Calculated properties

PaRbSe<sub>4</sub>Tl<sub>2</sub> in #10 was studied in r2SCAN+rVV10, where its electron density-of-states effective mass equals 7.1 m_e, its CB effective density of states at 300 K equals 4.7e+20 cm^-3, its CB1–CB2 separation equals 0.07 eV, its valence-band hole effective mass equals 0.73 m_e, its hole DOS effective mass equals 0.91 m_e and its effective density of states at the valence band edge at 300 K equals 2.2e+19 cm^-3. LiOSSc in #14 was studied in DFT-r2SCAN, where its electron density-of-states effective mass equals 3.4 m_e, its CB effective density of states at 300 K equals 1.6e+20 cm^-3, its CB1–CB2 separation equals 0.00 eV, its valence-band hole effective mass equals 1.3 m_e, its hole DOS effective mass equals 2.0 m_e and its effective density of states at the valence band edge at 300 K equals 7e+19 cm^-3. Within r2SCAN+rVV10, Cs3Na2NpS6 in C2/m is found to have an electron density-of-states effective mass of 33 m_e, a CB effective density of states at 300 K of 4.8e+21 cm^-3, a CB1–CB2 separation of 0.35 eV, a valence-band hole effective mass of 1.9 m_e, a hole DOS effective mass of 2.8 m_e and an effective density of states at the valence band edge at 300 K of 1.2e+20 cm^-3. Cs2Zr7CCl18 in R-3 was studied in r2SCAN+rVV10, where its electron density-of-states effective mass equals 7.3 m_e, its CB effective density of states at 300 K equals 5e+20 cm^-3, its energy difference from the first conduction band to the next with the same spin equals 0.20 eV, its valence-band hole effective mass equals 17 m_e, its hole DOS effective mass equals 7.6 m_e and its effective density of states at the valence band edge at 300 K equals 5.3e+20 cm^-3.